[LAK + defect scattering theory] pentatitanium trisilicide (P6_3/mcm), Cl_i-V_Ti pair, Ti vacancy, Wyckoff position 6g (remark: not checked against measurements; only the initial slope, as a whole at.% may add far less): direction-averaged residual resistivity per atomic percent in the dilute limit = 80.4 μΩ cm per at.%